Computed values

When the reaction Mg(en)* + 2 F* → Mg vacancy + MgF2(en)(g) (en = ethylenediamine) at a top Mg atom (originally bonded to 5 F) on MgF2(110) facet (surface area of 1.58 nm² per cell) is calculated with RPBE//r2SCAN+rVV10 (remark: not checked against measurements), the desorption energy (E_des) of the etch product is 4.17 eV.
We ran PBEsol ΔSCF on HSE06 geometries on a Ga atom (bonded to 3 N at 1.99 to 2.02 Å; 0.0 Å from the defect's centre; 0.6 Å into the GaN from the interface) at a Ga dangling bond (backed by three N) (charge 0; spin moment 1 μB; 0.6 Å into the GaN from the interface) in a stack of SiO2-covered GaN(1-100) (remark: atoms' shifts narrowly missed their lab check; one small model of the interface; the mean of any spin-split line) and found that its defect-induced shift in the Ga 2p binding energy of the same atom is 0.12 eV.